Computed values

r²SCAN gives a (116)-oriented Mg2ZrCu surface [I4/mmm] a specific surface energy of 1.46 J m-2. r²SCAN gives a (110)-oriented ordered InSb0.125As0.875 surface [F-43m] a specific surface energy of 0.54 J m-2.